rock salt tin monoarsenide, (001)-oriented surface, 8.6 Å thick layer; DFT-PBEsol; surface energy per unit area: 0.5 J/m2
monoclinic ZrTiO4 (zirconium titanate) [C2/m], (100)-oriented surface, 15.4 Å thick layer; DFT-PBEsol (remark: doubtful: it includes the strain energy of another functional's geometry); surface energy per unit area: 1.3 J/m2